DFT results

crystal & case & functional & remark & formation energy with Fermi level in mid gap [eV] \\
\hline
orthorhombic CaSiN2 & Li substituting for Ca, Wyckoff position 8c at (0.24, 0.51, 0.57), growth conditions giving the defect its lowest formation energy & r2SCAN with HSE06 band edges & further charges may be stable & -0.23 \\